Ba2Ca2As2O (No. 139) by AFQMC on cohesion (against r²SCAN) -> change in cohesive energy on going from DFT to auxiliary-field QMC -0.18 eV/atom